FeIrSe₃ (Cmc2₁) by SevenNet-l3i5 (machine-learned potential) (remark: without LO-TO splitting) -> ω_max(Γ) 282 cm⁻¹
Al₃AsSeS₂ (Cm) by r²SCAN+rVV10 -> electronic density of states near the Fermi level (within about 0.2 eV) 0.385 states/eV per atom
Ag₂WBr₆ (R-3), +1.5% equibiaxial strain in (0001), other strain components zero by r²SCAN-L -> optical reflectivity at a wavelength of 589 nm 13.35 %, index of refraction n for 589 nm light 1.968, k at 589 nm 0.525, index of refraction n for 193 nm light 2.163, k at 193 nm 1.024
Pb2Cd2SnSe5 (P-1), P-1 order with 50% unlike pairs by r²SCAN (remark: doubtful: it includes the strain energy of another functional's geometry) -> formation energy from the elements -0.60 eV/atom
zinc hexafluorotitanate (ZnTiF₆) (P-31c) by GGA-PBEsol -> V/N 12.6 A^3/atom
HgBe4S5 (I-4) by r²SCAN -> V/N 16.3 A^3/atom
Na₂US₃ (C2/m) by mBEEF (remark: doubtful: the cell isn't fully relaxed) -> formation energy from the elements -1.46 eV/atom
Ba₃ScMn₂O₉ (P-3m1) by HSE (remark: not the ground state) -> magnetization M 0.47 μB/atom